{"formula": "SSeV", "sg": "P6_3mc, No. 186", "case": "substitutional Cl on the S site, 1 out of 8", "xc": "PBE+D3(BJ)", "electronic DOS in a window of about ±0.4 eV centered on the Fermi energy [states/eV per atom]": 0.611, "spin polarization near the Fermi level [%]": -7.78, "largest on-site spin moment [μ_B]": 0.680}
{"formula": "Co3Pt2Ni3", "sg": "P-4m2", "case": "Cu substituting for Ni (next to 4 Co, 4 Ni and 4 Pt), under +0.8% of biaxial strain in the (001) plane, 16.7% Cu", "xc": "AM05", "electronic DOS in a window of about ±0.4 eV centered on the Fermi energy [states/eV per atom]": 1.150, "spin polarization near the Fermi level [%]": -55.74, "net magnetic moment of the simulation cell (spin only) [μ_B]": 15.38, "largest on-site spin moment [μ_B]": 1.831}
{"formula": "Ti2Sn3Se10 (titanium tin selenide)", "sg": "C2/m, No. 12", "xc": "r2SCAN+D3(BJ)", "electronic DOS in a window of about ±0.4 eV centered on the Fermi energy [states/eV per atom]": 0.212}
{"formula": "rutile-type iridium oxide", "case": "substitutional Ga on the Ir site, 1 out of 8", "xc": "PBE", "electronic DOS in a window of about ±0.4 eV centered on the Fermi energy [states/eV per atom]": 0.457}
{"formula": "CHfOZr", "sg": "R3m, No. 160", "case": "neutral C vacancy defect, cell size N_atoms = 28", "xc": "r2SCAN+SOC", "electronic DOS in a window of about ±0.4 eV centered on the Fermi energy [states/eV per atom]": 0.363}
{"formula": "Nb4NiSi (niobium nickel silicide)", "sg": "P4/mcc, No. 124", "xc": "PW91", "electronic DOS in a window of about ±0.4 eV centered on the Fermi energy [states/eV per atom]": 0.867}
{"formula": "HfTe2", "sg": "P-3m1", "case": "neutral Te vacancy, 27-atom cell", "xc": "PBE+D3(BJ)", "electronic DOS in a window of about ±0.4 eV centered on the Fermi energy [states/eV per atom]": 0.370}
{"formula": "C5MoSi4", "sg": "P3m1, No. 156", "case": "neutral C vacancy defect (site 3 of 5), cell size N_atoms = 40", "xc": "PBEsol", "electronic DOS in a window of about ±0.4 eV centered on the Fermi energy [states/eV per atom]": 0.251}
{"formula": "CoNi3Si8 (cobalt nickel silicide)", "sg": "Cmmm, No. 65", "case": "neutral Si vacancy defect (next to 2 Co, 2 Ni and 6 Si), cell size N_atoms = 24", "xc": "r²SCAN", "electronic DOS in a window of about ±0.4 eV centered on the Fermi energy [states/eV per atom]": 0.243}
{"formula": "ordered Ga0.125Al0.875As", "sg": "C2/m, No. 12", "case": "neutral native Al interstitial, cell size N_atoms = 32", "xc": "PBEsol", "electronic DOS in a window of about ±0.4 eV centered on the Fermi energy [states/eV per atom]": 0.209}
{"formula": "Ti3TaSi8 (titanium tantalum silicide)", "sg": "Amm2, No. 38", "case": "substitutional Sb on the Si site (next to 4 Si, 1 Ta and 3 Ti), 4.17% Sb substitution", "xc": "PBE", "electronic DOS in a window of about ±0.4 eV centered on the Fermi energy [states/eV per atom]": 0.397}
{"formula": "Hf8Al3Ge (hafnium aluminum germanide)", "sg": "P422, No. 89", "case": "substitutional Zn on the Al site (site 2 of 3), 1 out of 6", "xc": "PBEsol", "electronic DOS in a window of about ±0.4 eV centered on the Fermi energy [states/eV per atom]": 0.890}